compound & space group & case & method & remark & result & measured \\
\hline
La4PdO8 & Cmmm & - & evGW0@r2SCAN & - & calculated band gap 3.42 eV & - \\
PdPtSn2S6 & Cm & - & optB88-vdW & - & hole mass (harmonic mean over directions) 1.118 m_e & - \\
SnGeSe2 & R-3m & ε_[11-20] = +1%, uniaxial & r²SCAN & - & calculated band gap 0.00 eV & - \\
FePSe & P21/c & - & GAM & - & hole mass (harmonic mean over directions) 0.935 m_e & - \\
FePd3 & P4/mmm & - & OFR2 & - & density of states within about 0.4 eV of the Fermi level 0.961 states/eV per atom; largest spin moment on one atom 3.352 μB & FePd3 (AuCu3 type, Pm-3m): ordered moment = 2.73 μB (for Fe, literature value, atomic order possibly incomplete) \\
Ga6N2P3Sb & Pm & - & r²SCAN & - & density 5.068 g/cm³; mean distance to the nearest neighbour 2.163 Å; lattice constant a 5.222 Å; lattice constant b 3.667 Å; lattice constant c 11.31 Å; β of the conventional cell 90.27 ° & - \\
MgSbS2I & C2/m & - & r²SCAN & - & energy of formation -0.91 eV per atom & - \\
Au3Ge & I4/mcm & at p = 9 GPa & r²SCAN & - & density of states within about 0.4 eV of the Fermi level 0.377 states/eV per atom & - \\
C12H9NOS2 & P21/c & - & HSE06+D3(BJ) & doubtful: the cell isn't fully relaxed; without LO-TO splitting & top optical phonon 3287 cm⁻¹ & - \\
TiGeO4 & Cmmm & lattice fixed to that of SnGeO4 & SevenNet-0 (machine-learned potential) & - & bulk modulus 138 GPa & - \\
C9H4BrN3S2 & P21/c & - & r2SCAN+D3(BJ) & - & hole mass (harmonic mean over directions) 3.489 m_e & - \\
HfZr2N & Immm & - & PET-OMat-S (machine-learned potential) & - & lowest optical phonon at the zone centre (negative if imaginary) 124.8 cm⁻¹ & - \\